First-principles data

monoclinic SnTiS4 (space group P2/m), 2D slab, 1 layer by PBE+D3(BJ) => mean distance to the nearest neighbour 2.473 Å, height between the outermost atoms 2.926 Å, lattice constant a 3.511 Å, lattice constant b 6.219 Å
tetragonal ordered In0.5Ga0.5N (space group I-42d), (110) surface plane, 5.1 Å film by DFT (PBE) => mean distance to the nearest neighbour 1.953 Å, distance between the film's outermost nuclei 3.735 Å, shortest distance between two atoms 1.867 Å
orthorhombic NiTiGe (space group Pnma), (010) surface plane, 3.8 Å film by r2SCAN meta-GGA => mean distance to the nearest neighbour 2.359 Å, distance between the film's outermost nuclei 2.407 Å, shortest distance between two atoms 2.327 Å
tetragonal NiVHfSi2 (space group I-4m2), (100) surface plane, 7.5 Å film by DFT (PBEsol) => mean distance to the nearest neighbour 2.409 Å, distance between the film's outermost nuclei 5.932 Å, shortest distance between two atoms 2.274 Å
hexagonal SnKAs (space group P6_3mc), (10-10) surface plane, 7.1 Å film by r2SCAN meta-GGA => mean distance to the nearest neighbour 2.859 Å, distance between the film's outermost nuclei 6.194 Å, shortest distance between two atoms 2.682 Å
L10 InMg, (110) surface plane, 6.9 Å film by DFT (PBE) => mean distance to the nearest neighbour 3.159 Å, distance between the film's outermost nuclei 4.791 Å, shortest distance between two atoms 3.138 Å
Fe (iron), (001) thin film, about 14 Å thick, with Cu for the outermost Fe by DFT (PBEsol) (remark: doubtful) => mean distance to the nearest neighbour 2.406 Å, height between the outermost atoms 12.49 Å, distance from a replaced site to the nearest atom of the rest of the film 2.507 Å
monoclinic ordered Sn0.5Ge0.5BrI (space group P2/m), 2D slab, 3 layers by rVV10 => mean distance to the nearest neighbour 2.975 Å, height between the outermost atoms 17.23 Å, mean spacing of the layers 6.652 Å
trigonal Cd3Mg3S3Te2Se (space group P31m), (10-10) surface plane, 13.0 Å film by DFT (PBE) => mean distance to the nearest neighbour 2.527 Å, distance between the film's outermost nuclei 11.73 Å, shortest distance between two atoms 2.383 Å
hexagonal SrNaP (space group P-62m), (10-10) surface plane, 20.0 Å film by DFT (PBE) => mean distance to the nearest neighbour 2.975 Å, distance between the film's outermost nuclei 18.71 Å, shortest distance between two atoms 2.828 Å
monoclinic ordered NiGe0.5Si0.5 (space group P2_1), (100) surface plane, 9.2 Å film by DFT (PBEsol) => mean distance to the nearest neighbour 2.331 Å, distance between the film's outermost nuclei 8.063 Å, shortest distance between two atoms 2.245 Å
rhombohedral PtTe (space group R-3m), 2D slab, 1 layer by r2SCAN+rVV10 => mean distance to the nearest neighbour 2.599 Å, height between the outermost atoms 4.027 Å, lattice constant a 3.934 Å
trigonal Ir2Co (space group P-3m1), (0001) surface plane, 12.7 Å film by DFT (PBEsol) => mean distance to the nearest neighbour 2.540 Å, distance between the film's outermost nuclei 10.37 Å, shortest distance between two atoms 2.527 Å
D019 WIr3 (space group P63/mmc), (0001) surface, 8.8 Å film by r2SCAN meta-GGA => mean distance to the nearest neighbour 2.635 Å, distance between the film's outermost nuclei 6.528 Å, shortest distance between two atoms 2.623 Å
Cd2ZnTe3 (space group P3m1), (11-20) surface, 4.6 Å film by DFT (PBE) => mean distance to the nearest neighbour 2.700 Å, distance between the film's outermost nuclei 2.960 Å, shortest distance between two atoms 2.601 Å
β-tin, (001) surface plane, 8.7 Å film by r2SCAN meta-GGA => mean distance to the nearest neighbour 2.981 Å, distance between the film's outermost nuclei 7.405 Å, shortest distance between two atoms 2.941 Å
monoclinic PbGe5 (space group C2/m), (001) surface plane, 9.8 Å film by DFT (PBE) => mean distance to the nearest neighbour 2.567 Å, distance between the film's outermost nuclei 8.848 Å, shortest distance between two atoms 2.471 Å
tetragonal PbBr2 (lead bromide) (space group P4_2/mnm), (100) surface plane, 14.1 Å film by DFT (PBEsol) => mean distance to the nearest neighbour 2.895 Å, distance between the film's outermost nuclei 12.43 Å, shortest distance between two atoms 2.853 Å
trigonal Sn2CdTe3 (space group P-3m1), (10-10) surface plane, 15.5 Å film by DFT (PBE) => mean distance to the nearest neighbour 2.997 Å, distance between the film's outermost nuclei 14.25 Å, shortest distance between two atoms 2.864 Å
monoclinic Sn2MgO3 (space group C2/m), 2D slab, 1 layer by PBE+D3(BJ) => mean distance to the nearest neighbour 2.066 Å, height between the outermost atoms 2.445 Å, lattice constant a 5.494 Å, lattice constant b 16.36 Å
Ge2SSe (space group P21/m), sheet, 4 layers by rev-vdW-DF2 => mean distance to the nearest neighbour 2.489 Å, height between the outermost atoms 18.54 Å, mean spacing of the layers 5.326 Å
tetragonal NiMn2Si (space group I-4m2), (100) surface plane, 5.4 Å film by DFT (PBEsol) (remark: doubtful) => mean distance to the nearest neighbour 2.384 Å, distance between the film's outermost nuclei 4.042 Å, shortest distance between two atoms 2.321 Å
tetragonal γ-lithium aluminate, (001) surface plane, 11.0 Å film by DFT (PBEsol) => mean distance to the nearest neighbour 1.772 Å, distance between the film's outermost nuclei 9.602 Å, shortest distance between two atoms 1.671 Å
monoclinic ZnCd2S3 (space group C2), (100) surface plane, 12.0 Å film by DFT (PBEsol) => mean distance to the nearest neighbour 2.360 Å, distance between the film's outermost nuclei 10.45 Å, shortest distance between two atoms 2.256 Å
rhombohedral Sr2N (strontium subnitride) (space group R-3m), (11-20) surface plane, 7.6 Å film by DFT (PBEsol) => mean distance to the nearest neighbour 2.357 Å, distance between the film's outermost nuclei 5.849 Å, shortest distance between two atoms 2.321 Å
orthorhombic Fe3MnB2 (space group Fmm2), (110) surface plane, 3.5 Å film by DFT-LDA => mean distance to the nearest neighbour 1.973 Å, distance between the film's outermost nuclei 2.548 Å, shortest distance between two atoms 1.824 Å
monoclinic BaCO3 (barium carbonate) (space group C2/m), (100) surface plane, 6.7 Å film by DFT (PBEsol) => mean distance to the nearest neighbour 1.553 Å, distance between the film's outermost nuclei 5.386 Å, shortest distance between two atoms 1.258 Å
AlB2-type niobium diboride (space group P6/mmm), (11-20) surface plane, 6.2 Å film by DFT (PBEsol) => mean distance to the nearest neighbour 1.965 Å, distance between the film's outermost nuclei 4.636 Å, shortest distance between two atoms 1.730 Å
Bi3SbSe2Te4 (space group Cm), (010) surface, 6.4 Å film by DFT (PBEsol) => mean distance to the nearest neighbour 2.766 Å, distance between the film's outermost nuclei 6.162 Å, shortest distance between two atoms 2.538 Å
hexagonal AgLi2P (space group P6_3/mmc), (0001) surface plane, 19.0 Å film by DFT (PBEsol) => mean distance to the nearest neighbour 2.498 Å, distance between the film's outermost nuclei 17.60 Å, shortest distance between two atoms 2.471 Å
trigonal CuCo (space group P-3m1), (10-10) surface plane, 4.4 Å film by DFT (PBE) => mean distance to the nearest neighbour 2.452 Å, distance between the film's outermost nuclei 2.707 Å, shortest distance between two atoms 2.390 Å
rhombohedral ordered CrCl1.5Br1.5 (space group R3), 2D slab, 1 layer by rev-vdW-DF2 => mean distance to the nearest neighbour 2.406 Å, height between the outermost atoms 2.768 Å, lattice constant a 6.156 Å